Computed values

Compound	System	Functional	Remark	Result
a-HfO2 (F coverage: 6.7 nm⁻²)	reaction F* + Hf(MeCp)2Me(OMe) → Me* + Hf(MeCp)2F(OMe) (Hf(MeCp)2Me(OMe) = methoxo(methyl)bis(methylcyclopentadienyl)hafnium), cell footprint 1.19 nm²	HSE06-D3(BJ)//r2SCAN+rVV10	r2SCAN+rVV10 missed its lab check on barriers; a lower path may exist; one patch of a glass that a learned potential made; the slab has a lower form	activation energy from the adsorbed state 1.81 eV; transition-state energy referenced to the reactants at infinite separation -0.39 eV
clean Ru(10-10) surface	reaction HfCl4 → HfCl3* + Cl* at a full inhibitor layer of (dimethylamino)trimethylsilane (bound by SiMe3(NMe2) → SiC5H14N* + ½ H2; 2.2 per nm²), cell footprint 0.92 nm²	rev-vdW-DF2//r2SCAN+rVV10	not checked against measurements; its electronic state is in doubt; r2SCAN+rVV10's magnetism here may be an artefact; the top may be a constrained point on the way into the layer	transition-state energy referenced to the reactants at infinite separation -0.27 eV; transition-state destabilization by the inhibitor (positive if raised), inhibited minus uninhibited surface at their respective best sites 3.43 eV
clean TiN(100) surface	inhibitor layer of benzaldehyde (bound by benzaldehyde → benzaldehyde*), cell footprint 1.78 nm²	rev-vdW-DF2//r2SCAN+rVV10	r2SCAN+rVV10 missed its lab check on layers' densities and losses; some of the full layer's molecules are radicals	θ_sat, until sites run out or further molecules gain over 0.5 eV less than the first 2.8 molecules per nm²
bare W(110)	reaction HfCl4 → HfCl3* + Cl* at a full inhibitor layer of benzoic acid (bound by PhCOOH → C7H5O2* + ½ H2; 2.0 per nm²), 1.48 nm² cell, gas at 10 Pa	transition-state theory on r2SCAN+rVV10	not checked against measurements; from a constrained structure, not a true saddle; no saddle was found; the inhibitors move aside, over an unknown barrier; with estimated vibrations	base-10 logarithm of the per-site forward rate in s⁻¹ at 250 °C, assuming no reverse reaction 4.1
amorphous SiO2 with 4.1 OH/nm²	MoO2Cl2 adsorbed on a full inhibitor layer of benzoic acid (bound by PhCOOH + OH* → C7H5O2* + H2O; 3.4 per nm²), less one molecule per cell,, cell footprint 1.45 nm²	ωB97M-V//r2SCAN+rVV10	not checked against measurements; one patch of a glass that a learned potential made; the slab has a lower form	non-dissociative adsorption energy (negative if bound) -0.97 eV
bare Cu(111)	reaction Hf(NMe2)4 → C8H23HfN4* + H* (by C-H scission; Hf(NMe2)4 = tetrakis(dimethylamido)hafnium) at a full inhibitor layer of 1,3-diisopropylimidazol-2-ylidene (bound by IiPr → IiPr*; 1.3 per nm²), 1.48 nm² cell	optB88-vdW//r2SCAN+rVV10	not checked against measurements	transition-state energy referenced to the reactants at infinite separation 0.42 eV; activation energy from the adsorbed state 1.56 eV; reaction energy to the adsorbed products, relative to the separated reactants 0.23 eV